Simulation summary

Calculations on interstitial H paired with Ru substituting for Cu in cubic Cu [Fm-3m, #225] (periodic simulation cell of 108 sites) with PBEsol on rescaled r²SCAN geometries (remark: not checked against measurements; only an order of magnitude, with no vibrational entropy) yield a base-10 logarithm of the mass-action constant for pair formation at 100 °C (dilute solution, concentrations per host atom) of 4.7 and a base-10 logarithm of the mass-action constant for pair formation at 400 °C (dilute solution, concentrations per host atom) of 3.0.
Calculations on interstitial H paired with Al substituting for Ru in hexagonal Ru [P63/mmc, #194] (periodic simulation cell of 96 sites) with r²SCAN (remark: not checked against measurements; only an order of magnitude, with no vibrational entropy) yield a base-10 logarithm of the mass-action constant for pair formation at 100 °C (dilute solution, concentrations per host atom) of 1.7 and a base-10 logarithm of the mass-action constant for pair formation at 400 °C (dilute solution, concentrations per host atom) of 1.4.
With PBEsol on rescaled r²SCAN geometries, we obtain for the Mn-Mn pair (Mn on Al's site) in Al [Fm-3m] (108-site supercell) (remark: not checked against measurements; takes r2SCAN's k-mesh correction, which is too large for this functional; may not be converged with the k-mesh; only an order of magnitude, with no vibrational entropy) a base-10 logarithm of the mass-action constant for pair formation at 100 °C (dilute solution, concentrations per host atom) of 2.2 and a base-10 logarithm of the mass-action constant for pair formation at 400 °C (dilute solution, concentrations per host atom) of 1.7.
Calculations on interstitial C paired with Cu substituting for Ir in cubic Ir [Fm-3m, #225] (periodic simulation cell of 108 sites) with PBEsol on rescaled r²SCAN geometries (remark: not checked against measurements; only an order of magnitude, with no vibrational entropy) yield a base-10 logarithm of the mass-action constant for pair formation at 100 °C (dilute solution, concentrations per host atom) of 6.0 and a base-10 logarithm of the mass-action constant for pair formation at 400 °C (dilute solution, concentrations per host atom) of 3.7.
Calculations on interstitial O paired with Ti substituting for Al in tetragonal CuAl2 [I4/mcm, #140] (modelled in a 96-site supercell of the θ phase) with PBEsol on rescaled r²SCAN geometries (remark: not checked against measurements; the interaction reaches far, so further shells and periodic images may matter; only an order of magnitude, with no vibrational entropy) yield a base-10 logarithm of the mass-action constant for pair formation at 100 °C (dilute solution, concentrations per host atom) of 1.6 and a base-10 logarithm of the mass-action constant for pair formation at 400 °C (dilute solution, concentrations per host atom) of 1.4.